compound; space group; case; experiment; method; remark; result
tetragonal Au₃Pt; P4/mmm; -; -; PBEsol; -; wavenumber of the lowest-lying optical phonon at the Brillouin zone centre (negative if imaginary) 62.41 cm⁻¹
rhombohedral VBaF₆; R3̄m; -; -; AM05+SOC; -; "maximum spin magnetic moment on a single atom 0.954 μ_B; maximum absolute local orbital moment 0.090 μ_B"
trigonal Sn₃GeS₂Se₆; P3m1; uniaxial strain ∥ [11̄00]: -1.2%; -; optB88-vdW; -; calculated band gap 0.00 eV
orthorhombic Mo₂B₃; Imm2; -; -; AM05; -; calculated band gap 0.00 eV
SrCaCu2Ga2; P-3m1; -; -; PET-OMAD-S (machine-learned potential); -; ΔE_f -0.29 eV atom⁻¹
hexagonal SnCr₃Ge₂; P6/mmm; -; -; PBEsol; -; "elastic constant C33 290.5 GPa; elastic constant C44 81.33 GPa; ν_VRH 0.259; speed of sound (longitudinal, polycrystalline) 6.184 km/s; transverse acoustic velocity v_T in polycrystalline form 3.526 km/s; Debye temperature derived from elastic moduli 467.3 K"
rhombohedral barium hexafluorosilicate; R3̄m; -; formation enthalpy -2894 kJ/mol (298 K); PBEsol; -; ΔE_f -3.58 eV atom⁻¹
TaVMoRh; F-43m; -; -; PET-OMat-S (machine-learned potential); -; bulk elastic modulus 215 GPa
monoclinic Ge₂TeSe₄S₂; C2; uniaxial strain ∥ [010]: -3%; -; LDA; -; wavenumber of the lowest-lying optical phonon at the Brillouin zone centre (negative if imaginary) 59.36 cm⁻¹
trigonal BaLi₂Se₂; P3̄m1; -; -; r2SCAN+D3(BJ); -; calculated smallest valence-to-conduction band gap at the same k-point 3.247 eV
tetragonal Al₈NiTi₂; P4/mmm; -; -; MACE-MPA-0 (machine-learned potential); -; V/N 15.2 Å³/atom
normal spinel Mg2SnO4; Fd-3m; -; -; DD-r2SCANH; -; calculated band gap 4.97 eV
MgZn3S4; P-4m2; -; -; r2SCAN; -; "wavenumber of the lowest-lying optical phonon at the Brillouin zone centre (negative if imaginary) 73.67 cm⁻¹; average κ_L at 300 K 17.12 W/(m K); lattice contribution to the thermal conductivity normal to the c axis at 300 K 18.70 W/(m K); lattice thermal conductivity κ_L along c at 300 K 13.96 W/(m K); average κ_L at 300 K (isotopically pure) 17.89 W/(m K)"
cubic RhRuHfMg; F4̄3m; -; -; PBEsol; -; bulk elastic modulus 174 GPa
cubic NbSi; P2₁3; -; -; HISS; -; V/N 15.7 Å³/atom
tetragonal AlGa₄AgTe₈; P4̄2m; -; -; r2SCAN; doubtful; effective mass of electrons 0.14 m_e